ordered Hf0.5Ti0.5N [P4/mmm] by SevenNet-l3i5 (machine-learned potential) -> average volume per atom 10.8 A^3/atom